Computed values

Co3Sn7 (space group Im-3m) by PBEsol+DMFT at 600 K with a fixed double counting, paramagnetic → E_g (DMFT, paramagnetic) 0.0 eV, mass renormalisation factor within DMFT 1.21, DMFT Sommerfeld coefficient per mole of formula units 13.8 mJ/(mol K²), highest DMFT-calculated instantaneous local moment along the quantization axis 1.38 Bohr magnetons, largest long-time local moment (z component, paramagnetic DMFT) 0.10 Bohr magnetons
MnFeO2 (space group C2/m) by r2SCAN+U → G 55 GPa, Young modulus 148 GPa